compound & space group & theory & remark & formation energy from the elements [eV atom⁻¹] \\
\hline
SnSi$_{2}$C$_{3}$ & Imm2, No. 44 & DFT-PBEsol & - & 0.12 \\
Y2Rh3Ge & R-3m & DFT-PBEsol & - & -0.90 \\
Hf$_{2}$GaO & R3m, No. 160 & DFT-r2SCAN & - & -1.42 \\
InGa$_{2}$Al$_{3}$Sb$_{6}$ & Pmm2, No. 25 & AM05 & doubtful: it includes the strain energy of another functional's geometry & -0.09 \\